Task: estimate the r²SCANh result for O7SrTe2 (space group P212121).
Answer: magnetic moment 0.00 Bohr magnetons per atom

Task: estimate the DFT-r2SCAN result for N8Ti7W (space group P-43m).
Answer: magnetic moment 0.00 Bohr magnetons per atom

Q: What does DFT-r2SCAN give for ScH2I (space group P-3m1)?
A: The magnetic moment is 0.00 Bohr magnetons per atom.

Task: estimate the DFT-r2SCAN result for KMo14Se4 (space group P4/mmm).
Answer: magnetic moment 0.00 Bohr magnetons per atom

Q: What does DFT-r2SCAN give for Ag21BCu3O32Si7 (space group R3)?
A: The magnetic moment is 0.14 Bohr magnetons per atom.

Q: What does r²SCAN+rVV10 give for CsO10Y10 (space group I4/mmm)?
A: The magnetic moment is 0.00 Bohr magnetons per atom.

Task: estimate the DFT-r2SCAN result for CoNi2 (space group Immm).
Answer: magnetic moment 1.09 Bohr magnetons per atom

Task: estimate the r²SCAN+rVV10 result for AgGa7Se8 (space group P-3m1).
Answer: magnetic moment 0.00 Bohr magnetons per atom

Task: estimate the DFT-r2SCAN result for As2CsOs12Si10 (space group P4/mmm).
Answer: magnetic moment 0.00 Bohr magnetons per atom

Task: estimate the DFT-r2SCAN result for BaN6W3 (space group P-62m) (remark: the magnetic order is undecided).
Answer: magnetic moment 0.00 Bohr magnetons per atom

Q: What does DFT-r2SCAN give for Nb7Ni3O20 (space group Cmmm) (remark: the magnetic order is undecided)?
A: The magnetic moment is 0.17 Bohr magnetons per atom.

Task: estimate the DFT-r2SCAN result for Fe9LaSi4 (space group I4/mcm).
Answer: magnetic moment 1.55 Bohr magnetons per atom

Q: What does r²SCAN+rVV10 give for Ni2SbTe2 (space group P63/mmc)?
A: The magnetic moment is 0.00 Bohr magnetons per atom.

Q: What does DFT-r2SCAN give for C4HfTa3 (space group Pm-3m)?
A: The magnetic moment is 0.00 Bohr magnetons per atom.

Q: What does DFT-r2SCAN give for C16Ca4O48OsSr3Zn8 (space group R-3)?
A: The magnetic moment is 0.00 Bohr magnetons per atom.

Task: estimate the r²SCAN+rVV10 result for BiMgO6Sb (space group P42nm).
Answer: magnetic moment 0.00 Bohr magnetons per atom

Task: estimate the DFT-r2SCAN result for CSTa2 (space group P3m1).
Answer: magnetic moment 0.00 Bohr magnetons per atom

Q: What does HSEsol give for BaBeO2 (space group Cmce)?
A: The magnetic moment is 0.00 Bohr magnetons per atom.

Task: estimate the DFT-r2SCAN result for C5SbTi6 (space group P63/mmc).
Answer: magnetic moment 0.00 Bohr magnetons per atom

Q: What does DFT-HSE06 give for AlTaO4 (space group P-421m)?
A: The magnetic moment is 0.00 Bohr magnetons per atom.

Q: What does DFT-r2SCAN give for B2CsInN2 (space group P63/mmc)?
A: The magnetic moment is 0.00 Bohr magnetons per atom.

Task: estimate the DFT-r2SCAN result for AlHf3N2 (space group P63/mmc).
Answer: magnetic moment 0.00 Bohr magnetons per atom

Task: estimate the DFT-r2SCAN result for hexagonal diamond Si (space group P63/mmc).
Answer: magnetic moment 0.00 Bohr magnetons per atom

Q: What does r²SCAN+U give for Zn4Fe2O7 (space group P2/m)?
A: The magnetic moment is 0.00 Bohr magnetons per atom.

Q: What does DFT-r2SCAN give for BaSc3InO2 (space group P4/nmm)?
A: The magnetic moment is 0.00 Bohr magnetons per atom.

Q: What does r²SCAN+U give for PdTi11O24 (space group P2)?
A: The magnetic moment is 0.00 Bohr magnetons per atom.

Task: estimate the r²SCAN+U result for CoMnO4 (space group C2/c).
Answer: magnetic moment 0.00 Bohr magnetons per atom

Q: What does r²SCAN+rVV10 give for F7VZn (space group Imma)?
A: The magnetic moment is 0.00 Bohr magnetons per atom.

Task: estimate the vdW-DF3-opt2 result for ClH2HgN (space group Pmma).
Answer: magnetic moment 0.00 Bohr magnetons per atom

Q: What does DFT-r2SCAN give for Ni7Th (space group P-3m1)?
A: The magnetic moment is 0.32 Bohr magnetons per atom.

Q: What does DFT-r2SCAN give for Na2W3S4 (space group R-3)?
A: The magnetic moment is 0.00 Bohr magnetons per atom.

Task: estimate the DFT-r2SCAN result for B2C2HfTa2 (space group R-3m).
Answer: magnetic moment 0.00 Bohr magnetons per atom